OH-terminated amorphous HfO2 (6.7 OH nm⁻²), HfCl4 adsorbed on a full inhibitor layer of methanethiol (bound by MeSH + OH* → CH3S* + H2O; 3.3 per nm²), less one molecule per cell,, 1.19 nm² cell
functional: transition-state theory on optB88-vdW//r2SCAN+rVV10
remark: not checked against measurements; one patch of a glass that a learned potential made; with estimated vibrations
Arrhenius activation energy Ea,des for desorption of the intact molecule, T = 250 °C: 1.54 eV
lg(k_des/s⁻¹), molecular desorption, T = 150 °C: -0.6
lg(k_des/s⁻¹), molecular desorption, T = 250 °C: 2.9
lg(k_des/s⁻¹), molecular desorption, T = 350 °C: 5.3

bare W(110) slab, Mo(CO)6 adsorbed on a full inhibitor layer of benzenethiol (bound by PhSH → C6H5S* + ½ H2; 2.0 per nm²), less one molecule per cell,, 1.48 nm² cell
functional: transition-state theory on rev-vdW-DF2//r2SCAN+rVV10
remark: not checked against measurements; the adsorbed molecule has taken so much charge that it has all but reacted; with estimated vibrations
Arrhenius activation energy Ea,des for desorption of the intact molecule, T = 250 °C: 4.87 eV
lg(k_des/s⁻¹), molecular desorption, T = 150 °C: -38.6
lg(k_des/s⁻¹), molecular desorption, T = 250 °C: -27.4
lg(k_des/s⁻¹), molecular desorption, T = 350 °C: -19.9

OH-terminated amorphous SiO2 (4.1 OH nm⁻²), bis(ethylcyclopentadienyl)ruthenium adsorbed on a full inhibitor layer of (tert-butyl)(dimethylamino)dimethylsilane (bound by SiMe2(tBu)(NMe2) + H* → SiC6H15* + C2H7N; 2.1 per nm²), less one molecule per cell,, 1.45 nm² cell
functional: transition-state theory on rev-vdW-DF2//r2SCAN+rVV10
remark: not checked against measurements; one patch of a glass that a learned potential made; the slab has a lower form; with estimated vibrations
Arrhenius activation energy Ea,des for desorption of the intact molecule, T = 250 °C: 0.68 eV
lg(k_des/s⁻¹), molecular desorption, T = 150 °C: 10.1
lg(k_des/s⁻¹), molecular desorption, T = 250 °C: 11.7
lg(k_des/s⁻¹), molecular desorption, T = 350 °C: 12.7

bare Ru(0001), tetrakis(dimethylamido)hafnium adsorbed on a full inhibitor layer of (diethylamino)trimethylsilane (bound by SiMe3(NEt2) → SiC7H18N* + ½ H2; 1.9 per nm²), less one molecule per cell,, 1.57 nm² cell
functional: transition-state theory on optB88-vdW//r2SCAN+rVV10
remark: not checked against measurements; the inhibitors move aside, over an unknown barrier; with estimated vibrations
Arrhenius activation energy Ea,des for desorption of the intact molecule, T = 250 °C: 3.13 eV
lg(k_des/s⁻¹), molecular desorption, T = 150 °C: -13.7
lg(k_des/s⁻¹), molecular desorption, T = 250 °C: -6.5
lg(k_des/s⁻¹), molecular desorption, T = 350 °C: -1.7